C on N's site with added H near the interface of Al2O3 on GaN(0001), 6.1 Å from the Al2O3/N-face GaN(000-1) interface (interface 2), on the GaN side
functional: HISS
remark: one site in one model; shallow levels aren't counted
stable charge across the gap of GaN: 0.00 e

O on N's site near the interface of Si3N4 on the polar faces of GaN, 3.9 Å into the GaN from interface 1, the Ga face, (0001), of GaN against Si3N4
functional: HSE06
remark: one site in one model; shallow levels aren't counted
stable charge across the gap of GaN: 1 e